We ran GLLB-SC on Al₂InSb₃ in No. 119 (with the lattice vectors of GaAl₂Sb₃) and found that its theoretical E_gap is 1.74 eV. When NiCoGeSi in No. 4 ((001) in-plane biaxial strain of +2%, no out-of-plane cell relaxation) is calculated with GGA-PBE, the theoretical E_gap is 0.00 eV. When Ga₈PAs₆Sb in No. 25 ((001)-plane biaxial strain: +2%) is calculated with GLLB-SC, the theoretical E_gap is 0.56 eV. When zinc silicon nitride (ZnSiN₂) in No. 160 ((0001)-plane biaxial strain: -1%) is calculated with GLLB-SC, the theoretical E_gap is 1.79 eV. We ran r2SCAN+rVV10 on Zn₃Cd₂S₃Se₂ in No. 160 and found that its theoretical E_gap is 1.70 eV. When AuPTe₂O₈ in No. 3 is calculated with GGA-PBEsol, the theoretical E_gap is 0.35 eV. When spinel MgGa2O4 in Fd-3m (-2% biaxial strain in the (001) plane) is calculated with HSE06@PBE, the theoretical E_gap is 4.75 eV. We ran HSE06@PBE on Sn₂ZnMgO₆ in No. 146 (P = 8 GPa) and found that its theoretical E_gap is 4.03 eV.